First-principles data

| compound | case | theory | remark | smallest pseudocubic lattice constant [angstrom] | median of the three pseudocubic lattice parameters [angstrom] | length of the longest pseudocubic cell edge [angstrom] |
|---|---|---|---|---|---|---|
| antipolar orthorhombic (Pbca) Hf0.75Zr0.25O2 with Sr on 6.25% of the cation sites and compensating vacancies on 3.12% of the O sites | stress-free, one quasi-random Hf23Zr7Sr2O62 cell | r2SCAN+rVV10 | not checked against measurements | 5.003 | 5.105 | 5.259 |
| cation–anion co-doped tetragonal HfO$_2$ (P42/nmc) with La on 3.12% of cation sites and H on 1.56% of anion sites | zero external stress, random alloy modelled by one Hf$_{31}$LaO$_{63}$H SQS | DFT (r2SCAN) | not checked against measurements | 5.083 | 5.089 | 5.224 |
| Gd-doped monoclinic Hf$_{0.25}$Zr$_{0.75}$O$_2$ (P21/c) with Gd on 6.25% of cation sites and charge-compensating vacancies on 1.56% of O sites | zero external stress, random alloy modelled by one Zr$_{23}$Hf$_7$Gd$_2$O$_{63}$ SQS | DFT-PBEsol | not checked against measurements | 5.161 | 5.211 | 5.321 |
| tetragonal (P42/nmc) Hf0.5Zr0.5O2 with S on 1.56% of the anion sites | stress-free, one quasi-random Hf16Zr16O63S cell | DFT (LDA) | not checked against measurements | 5.047 | 5.049 | 5.157 |
| antipolar orthorhombic (Pbca) Hf0.5Zr0.5O2 with Sn on 6.25% of the cation sites | clamped to the polar phase's (001) plane at +2% biaxial strain, in its own lowest orientation, one quasi-random Hf15Zr15Sn2O64 cell | DFT (r2SCAN) | not checked against measurements | 4.943 | 5.148 | 5.381 |
| cation-anion co-doped m-Hf$_{0.5}$Zr$_{0.5}$O$_2$ (P21/c), Sc on 6.25% of cation sites, Cl on 3.12% of anion sites | zero external stress, random alloy modelled by one Hf$_{15}$Zr$_{15}$Sc$_2$O$_{62}$Cl$_2$ SQS | hybrid DFT (HSE06) | not checked against measurements | 5.151 | 5.236 | 5.281 |
| Al-doped polar orthorhombic ZrO$_2$ (Pca2₁) with Al on 12.5% of cation sites and charge-compensating vacancies on 3.12% of O sites | in-plane cell vectors of the polar phase's (111) plane scaled by +2% biaxial strain, own orientation of lowest energy, one special quasi-random Zr$_{28}$Al$_4$O$_{62}$ cell | DFT-PBEsol | not checked against measurements; the best-oriented polar phase is strongly distorted | 5.047 | 5.090 | 5.238 |
| tetragonal (P42/nmc) ZrO2 with Eu on 6.25% of the cation sites and compensating vacancies on 1.56% of the O sites | stress-free, one quasi-random Zr30Eu2O63 cell | DFT (LDA) | not checked against measurements | 5.051 | 5.064 | 5.100 |
| polar orthorhombic (Pca21) ZrO2 with uncompensated vacancies on 3.12% of the O sites | clamped to the polar phase's (001) plane at +2% biaxial strain, in its own lowest orientation, Zr32O62 cell | DFT-PBEsol | not checked against measurements | 4.979 | 5.153 | 5.359 |
| m-phase Hf$_{0.75}$Zr$_{0.25}$O$_2$ (P21/c) with a silicon content of 3.12% of all cations | zero external stress, random alloy modelled by one Hf$_{23}$Zr$_8$SiO$_{64}$ SQS | DFT (r2SCAN) | not checked against measurements | 5.115 | 5.159 | 5.330 |
| HfO$_2$ + 6.25 at.% Y + 3.12 at.% W (cation basis), orthorhombic Pbca, antipolar | zero external stress, random alloy modelled by one Hf$_{29}$Y$_2$WO$_{64}$ SQS | DFT (r2SCAN) | not checked against measurements | 5.022 | 5.077 | 5.239 |
| Y-doped polar orthorhombic ZrO$_2$ (Pca2₁) with Y on 12.5% of cation sites and charge-compensating vacancies on 3.12% of O sites | in-plane cell vectors of the polar phase's (111) plane scaled by 0% biaxial strain, own orientation of lowest energy, one special quasi-random Zr$_{28}$Y$_4$O$_{62}$ cell | r2SCAN+rVV10 | not checked against measurements | 5.106 | 5.160 | 5.280 |